Computed values

crystal, symmetry, case, measured, theory, result
BaInGe, No. 194, -, -, DFT (r2SCAN), shear modulus of elasticity 27 GPa; modulus of elasticity 66 GPa
beta-mercurous molybdate, No. 14, -, -, r²SCAN+rVV10, mean atomic volume 17.4 Å3/atom
padmaite (BiPdSe), -, -, "density = 9.86 g/cm³ (padmaite, calculated from X-ray cell)", DFT (r2SCAN), volumetric mass density 9.55 g/cm³; signed distance to the hull of all other phases (positive above) -25 meV/atom; cohesive energy E_c 3.38 eV/atom; DOS at E_F 0.39 per eV per atom
Rb6C36ClF5, No. 6, spin-unpolarized, -, r²SCAN+rVV10, theoretical VBM–CBM gap 0.06 eV
BeCN2, No. 131, -, -, DFT (PBE), volumetric mass density 1.42 g/cm³; signed distance to the hull of all other phases (positive above) -18 meV/atom; cohesive energy E_c 6.00 eV/atom
ordered Cs0.5Na0.5Cu3S2, No. 12, -, -, DFT (r2SCAN), mean atomic volume 18.0 Å3/atom
CsGeF3, R3m, -, -, DFT (PBE), mean atomic volume 22.9 Å3/atom
LaCd3As3, No. 194, -, -, DFT (r2SCAN), volumetric mass density 6.27 g/cm³; signed distance to the hull of all other phases (positive above) -31 meV/atom; cohesive energy E_c 2.94 eV/atom